{"compound": "layered perovskite LiLaTiO₄", "method": "DFT-PBE", "lattice constant a [Å]": 3.767, "lattice constant c [Å]": 12.34, "density [g/cm³]": 4.885, "mean distance to the nearest neighbour [Å]": 2.036, "shortest distance from La to its first shell of neighbours [Å]": 2.375, "longest distance from La to its first shell of neighbours [Å]": 2.715, "measured": "a = 3.772, c = 12.083 Å (Ruddlesden-Popper type)"}
{"compound": "Br1 Mg1 N1 Zn1", "space_group": "R3m", "method": "r2SCAN+D3(BJ)", "lattice constant a [Å]": 3.342, "lattice constant c [Å]": 18.28, "density [g/cm³]": 5.171, "mean distance to the nearest neighbour [Å]": 2.277, "shortest distance from Zn to its first shell of neighbours [Å]": 2.093, "longest distance from Zn to its first shell of neighbours [Å]": 2.093}
{"compound": "Cr1 K1 O3 Sr1", "space_group": "Cmce", "method": "PBE+U", "lattice constant a [Å]": 5.653, "lattice constant b [Å]": 11.34, "lattice constant c [Å]": 12.59}
{"compound": "LiCuTa2O6", "space_group": "R32", "method": "DFT-PBEsol", "lattice constant a [Å]": 5.180, "lattice constant c [Å]": 13.91, "density [g/cm³]": 8.139, "mean distance to the nearest neighbour [Å]": 1.972}
{"compound": "β-silicon nitride", "system": "biaxial ε_∥ = -0.5%, (0001) plane", "method": "DFT-PBEsol", "lattice constant a [Å]": 7.589, "lattice constant c [Å]": 2.917, "density [g/cm³]": 3.202, "mean distance to the nearest neighbour [Å]": 1.731, "shortest distance from Si to its first shell of neighbours [Å]": 1.727, "longest distance from Si to its first shell of neighbours [Å]": 1.738, "measured": "unstrained Si3N4 (β, P63/m): a = 7.595, c = 2.902 Å (X-ray diffraction), density 3200 kg/m³"}
{"compound": "Ba3 Ca1 Mn4 O12", "space_group": "R32", "method": "PBE+U", "lattice constant a [Å]": 5.598, "lattice constant c [Å]": 27.28}
{"compound": "W2Mo2SeTe7", "space_group": "Pm", "system": "-1% uniaxial strain along [010]", "method": "rev-vdW-DF2", "lattice constant a [Å]": 6.082, "lattice constant b [Å]": 3.473, "lattice constant c [Å]": 14.03, "density [g/cm³]": 8.583, "mean distance to the nearest neighbour [Å]": 2.684, "shortest distance from Mo to its first shell of neighbours [Å]": 2.566}
{"compound": "Al2 Lu1 O6 Y1", "space_group": "P4/mmm", "system": "under 4.5 GPa pressure", "method": "DFT-PBEsol", "lattice constant a [Å]": 3.650, "lattice constant c [Å]": 7.299, "density [g/cm³]": 7.066, "mean distance to the nearest neighbour [Å]": 1.974, "shortest distance from O to its first shell of neighbours [Å]": 1.819, "longest distance from O to its first shell of neighbours [Å]": 1.831}